When trigonal Au₅CuSn₆ (P-3m1) ((0001)-plane biaxial strain: -1.6%) is calculated with DFT (r2SCAN), the density of states within about 0.4 eV of the Fermi energy is 0.321 states/eV per atom and the average in-plane normal stress (+ tensile, − compressive) is -2.694 GPa.
When cubic CdPt₂ (Fd-3m) is calculated with PET-OMAD-S (machine-learned potential), the cell volume per atom is 17.2 Å^3/atom.